| compound | system | method | remark | result |
|---|---|---|---|---|
| gas-phase dissociative ionization e⁻ + IrCp(SMe2) → Ir(SMe2) + Cp⁺ + 2 e⁻ | - | PBE0-D3(BJ)//ωB97X-D3(BJ) | not checked against measurements; a ground state's spin is unsure | thermodynamic threshold (T = 0 K) 11.73 eV |
| allyl cation formation by electron impact in the gas phase (e + Mg(C3H5) → C3H5⁺ + Mg + 2e) | - | PBE0-D3(BJ)//ωB97X-D3(BJ) | not checked against measurements | thermodynamic threshold (T = 0 K) 8.83 eV |
| GaN (wurtzite), Mg content 4.17% and Nb content 2.08% of cation sites | stress-free, one quasi-random Ga45Mg2NbN48 cell | r2SCAN+rVV10 | not checked against measurements | kt² 2.0 % |
| Nb(110) with 0.8 Br per nm² on its terrace | etch step *NbBr3 + *Br → NbBr4(g) (the Nb is an adatom, and takes Br from the terrace), 1.23 nm² cell | r2SCAN+rVV10 | not checked against measurements; the open-shell product is less sure; the saddle may be that of another motion | overall activation barrier including product desorption (maximum energy increase from any state to a subsequent one) 6.93 eV |
| the aqueous equilibrium [WO4]²⁻ + C6H8O7 ⇌ [WO2(C6H5O7)(OH)]²⁻ + H2O | ligand, in any protonation state: citrate | ωB97M-V/SMD//B3LYP-D4 with 12 explicit outer waters | not checked against measurements, and ωB97M-V/SMD's mean absolute error on binding constants is 1.8 log units | decadic logarithm of K_eq at 25 °C 9.9; standard molar Gibbs energy of reaction at 25 °C -56.4 kJ mol⁻¹ |
| unimolecular decomposition of GeBrI3(g) to GeBrI2(g) and I(g) | - | PBE0-D3(BJ)//ωB97X-D3(BJ) | not checked against measurements | ΔE_diss(0 K) 2.32 eV |
| O in place of one Ni atom 0.7 Å below the Si-terminated NiSi2(111) surface | O relaxes off the site | r2SCAN+rVV10 on rescaled rev-vdW-DF2 geometries | the same calculation in rev-vdW-DF2 missed its lab check on pure metals | E_sub (O vs. H2O(g) − H2(g), Ni vs. FM solid Ni) 1.58 eV; energy change on moving the impurity to this site from an equivalent site 3.8 Å below the surface -1.02 eV |
| amorphous SiO2 with 4.1 OH/nm² | (cyclopentadienyl)tris(dimethylamido)hafnium adsorbed on a full inhibitor layer of trimethoxy(phenyl)silane (bound by SiPh(OMe)3 + H* → SiC8H11O2* + CH4O; 2.1 per nm²), less one molecule per cell,, 1.45 nm² cell | transition-state theory on HSE06-D3(BJ)//r2SCAN+rVV10 | not checked against measurements; one patch of a glass that a learned potential made; the reference layer relaxed to a lower form; the slab has a lower form; with estimated vibrations | Arrhenius E_des for intact molecular desorption at 250 °C 1.10 eV; log10(k_des/s⁻¹) for molecular desorption at 150 °C 6.0; log10(k_des/s⁻¹) for molecular desorption at 250 °C 8.6; log10(k_des/s⁻¹) for molecular desorption at 350 °C 10.2 |